Simulation summary

Formula  Space group  System  Method  Volume per atom [Å³ per atom]
ordered NiGe0.5Si0.5  #11  +2.4% uniaxial strain along [100]  GGA-PBEsol  12.6